Computed values

HISS gives a Si DB with two Si and one O nearest neighbours near the interface of Si(001)/SiO2/HfO2:La (0.5 Å into the Si from interface 1, the upper (001) face of Si against SiO2, total charge 0, reaction: Si• + H2 → Si-H + H) (remark: one path at one site in one model; the released atom ends up bonded, not free; may include a change elsewhere in the stack; the same calculation in HSE06 missed its lab check) an energy change from the isolated neutral dangling bond and gaseous H2 to the initial state of 0.00 eV, an energy of the transition state with respect to the neutral dangling bond plus free H2 of 0.92 eV and a ΔE_rxn (separated reactants → separated products) of 0.82 eV.
RPBE gives a Si dangling bond (backed by three C) near the interface of SiO2 on the polar faces of 4H-SiC (0.8 Å into the 4H-SiC from interface 1, the Si face, (0001), of 4H-SiC against SiO2, total charge 0, reaction: Si• + H2 → Si-H + H) (remark: one path at one site in one model; the released atom ends up bonded, not free; the same calculation in HSE06 missed its lab check) an energy change from the isolated neutral dangling bond and gaseous H2 to the initial state of 0.34 eV, an energy of the transition state with respect to the neutral dangling bond plus free H2 of 1.22 eV, an energy of the final state with respect to the neutral dangling bond plus free H2 of -0.45 eV and a ΔE_rxn (separated reactants → separated products) of 1.21 eV.